r2SCAN+rVV10 run on cubic InTlFr2Br6 [Fm-3m] finished: nearest-neighbour In–Br distance = 2.68 Å, nearest-neighbour Tl–Br distance = 3.09 Å, nearest-neighbour Fr–Br distance = 4.08 Å